{"formula": "BaLi2As", "sg": "P4/nmm", "case": "(100) surface", "xc": "r2SCAN+rVV10", "surface energy γ [J/m²]": 0.60}
{"formula": "In2C3N6", "sg": "R-3c", "case": "(01-12) surface", "xc": "r2SCAN", "surface energy γ [J/m²]": 0.49}
{"formula": "Cs2TeSe2", "sg": "Cmc21", "xc": "r2SCAN+rVV10", "K0 [GPa]": 16}
{"formula": "TiAlLiO4", "sg": "P4322", "case": "neutral missing O atom", "xc": "r2SCAN", "net magnetic moment of the vacancy supercell relative to the pristine supercell [μ_B]": 2}